At the HSE level, trigonal La3As2Sb (space group P-3m1) shows a lowest zone-center optical phonon frequency (negative if imaginary) of 75.96 cm-1.